Computed values

GFN1-xTB (tight binding) gives SiGe (P3m1) (+2% biaxial strain in the (0001) plane) a computed smallest direct gap of 0.328 eV. PBE gives CuGaW2O8 (P2) (-2% uniaxial strain along [100]) a volume of 11.0 Å³ per atom.